Simulation summary

[PET-OMat-S (machine-learned potential)] ZrTi7N4 [Imm2]: highest Γ-point phonon frequency of the simulation cell = 614.8 cm-1, ΔE_mix vs. P42/mnm Zr2N and P42/mnm Ti2N = 29.63 meV/atom
[vdW-DF] Mo2Ni [I4/mcm, tetragonal]: heat of formation = 0.08 eV/atom
[r2SCAN] AgCu5 [P4/mmm, tetragonal], +1.5% axial strain in the [110] direction: lowest optical phonon frequency at Γ (imaginary shown as negative) = 80.64 cm-1
[HSE06] Y2Ir2Cu [Immm]: lowest optical phonon frequency at Γ (imaginary shown as negative) = 85.88 cm-1
[PBEsol] Cd4Mg2Se5Te [Cm]: hole conductivity effective mass (directional harmonic mean) = 0.300 m_e, Voigt–Reuss–Hill shear modulus = 14.05 GPa, Young's modulus E in the Hill approximation = 38.39 GPa, highest Γ-point phonon frequency of the simulation cell = 288.2 cm-1, νH = 0.366, longitudinal wave velocity of the polycrystalline aggregate = 3.663 km/s
[PBEsol+D3(BJ)] Mg2Sn2P3As [C2, monoclinic], biaxially strained by +2.25% in the (001) plane: E_strained − E_unstrained = 6.800 meV/atom, mean in-plane normal stress in the tension-positive convention = 1.940 GPa
[HSE06] KAgCl2 (potassium dichloroargentate) [R-3m, rhombohedral]: heat of formation = -1.31 eV/atom
[PBEsol+DMFT] Cu2MnZrSe4 [Fmm2, orthorhombic]: largest screened d-shell local moment in the paramagnetic phase = 4.749 Bohr magnetons, highest instantaneous on-site magnetic moment of the d electrons = 4.777 Bohr magnetons
[PET-MAD-S 1.6 (machine-learned potential)] Mo3WO12 [Cm], -2.4% biaxial strain in the (001) plane: E_strained − E_unstrained = 9.743 meV/atom, mean in-plane normal stress in the tension-positive convention = -4.928 GPa
[BEEF-vdW] GaAl2B2N5 [Imm2]: hole conductivity effective mass (directional harmonic mean) = 0.979 m_e
[PET-MAD-S 1.6 (machine-learned potential)] Hf4Al2CF [P-3m1, trigonal]: c44 = 72.75 GPa, νH = 0.253, longitudinal wave velocity of the polycrystalline aggregate = 4.525 km/s, transverse sound velocity vt of the polycrystalline aggregate = 2.601 km/s, Debye temperature derived from elastic moduli = 337.2 K
[optB86b-vdW] Ag4Ge2S4TeSe [Cm, monoclinic] (remark: doubtful: it includes the strain energy of another functional's geometry): ΔE_mix vs. Cmc21 Ag2GeS2Se and Cmc21 Ag2GeS2Te = 2.965 meV/atom
[r2SCANh] Cd2GeO4 (cadmium orthogermanate) [C2/m, monoclinic]: theoretical bandgap energy = 1.87 eV; vs experiment: Cd2GeO4 (amorphous): optical gap = 3.4 eV
[HSE06] Si4GeSn3 [P2, monoclinic], +1.2% axial strain in the [001] direction: E_strained − E_unstrained = 1.010 meV/atom, uniaxial tensile stress (negative in compression) = 1.067 GPa
[HSE12s] Ni3FeAl4 [P4/mmm, tetragonal]: lowest optical phonon frequency at Γ (imaginary shown as negative) = 125.5 cm-1
[PBEsol] K2HfF4Br2 [C2/m] (remark: doubtful: two programs disagree under PBEsol): hole conductivity effective mass (directional harmonic mean) = 7.989 m_e
[PBEsol] Ta3MoW4 [Cmmm, orthorhombic]: volume = 16.2 Å³/atom
[HSE06+BSE] GaAlWO6 [P-31c, trigonal]: binding energy E_bind of the lowest momentum-direct exciton = 0.825 eV, lowest optically allowed excitonic transition energy = 3.614 eV, n(589 nm) with excitonic effects = 2.318
[r2SCAN+D3(BJ)] SnPt2S4Se2 [P3m1, trigonal], +1.5% axial strain in the [1-100] direction: avg. transverse strain εT = -0.639 %
[PBEsol] KRb3Br4F4 [Amm2, orthorhombic]: static relative permittivity = 9.0
[r2SCAN+D3(BJ)] CuC2NH2Br [P-1], +1.2% biaxial strain in the (010) plane: lowest optical phonon frequency at Γ (imaginary shown as negative) = 46.17 cm-1
[HSE06] Mo2IrNi [Pmmm, orthorhombic] (remark: doubtful: it includes the strain energy of another functional's geometry): heat of formation = -0.11 eV/atom
[PBEsol+D3(BJ)] BaSO3 (barium sulfite) [P21/m, monoclinic], lattice fixed to that of BaSeO3: theoretical bandgap energy = 4.30 eV
[r2SCAN] InLaTe2 [R3m]: effective mass of electrons = 0.67 m_e